Compound	Space group	System	Method	Remark	Result	lab value
InGa2P3	Cmc21	-	DFT-PBE	-	highest zone-centre vibration of the computed cell 356.9 cm⁻¹; energy of mixing from GaP and InP in the P63mc structure 7.272 meV/atom	-
(11-20) BeGePAs surface	R3m	5.6 Å thin film	PET-OMat-S (machine-learned potential)	-	surface energy 0.78 J/m²	-
SnBiSbTe4	R3m	sheet, 2 layers	HSEsol	-	theoretical band gap 0.66 eV	-
TiCuAl4	I4/mmm	Ge substituting for Al, 25% Ge	r2SCAN+rVV10	doubtful	density of states within about 0.4 eV of the Fermi level 0.393 states/eV per atom	-
(010) ZnSiPAs surface	Cc	11.6 Å thin film	AM05	-	theoretical smallest direct gap 1.093 eV	-
In	I4/mmm	(110) surface, 14.6 Å film	DFT (LDA)	-	surface energy 0.53 J/m²	In (I4/mmm): mean surface energy 0.63 J/m² (generally measured just below the melting point)
MnCoSeTe	P3m1	-	MACE-MPA-0 (machine-learned potential)	-	volume 18.7 Å³ per atom	-
Hf2TiS6	C2/m	sheet, 1 layer	DFT (LDA)	-	ionization potential 6.37 eV	-
SnSb2Te4	R-3m	neutral Te-on-Sn antisite, 28-atom cell, from the pure elements	rev-vdW-DF2	-	formation energy 1.41 eV	-
Sn2GeSi	P3m1	neutral Ge-on-Si antisite (next to 1 Ge and 3 Sn), 32-atom cell	DFT-r2SCAN	-	density of states within about 0.4 eV of the Fermi level 0.106 states/eV per atom	-
SrBiO2I	Cmcm	(100) surface, 11.7 Å film	PBE+D3(BJ)	doubtful: it includes the strain energy of another functional's geometry	surface energy 1.04 J/m²	-
SnPtTe4	P2/m	neutral Pt-on-Sn antisite, 24-atom cell	rev-vdW-DF2	-	mean outward shift of the defect site's first shell of neighbours -0.248 Å; largest shift of a host atom 0.264 Å	-